DFT results

Ta2O5 [I4/mmm]; DFT (LDA) (remark: doubtful: it includes the strain energy of another functional's geometry); energy relative to the C2/c phase: 207.6 meV atom⁻¹
rutile-type silica; DFT (LDA); energy relative to the C2/c phase: -126.7 meV atom⁻¹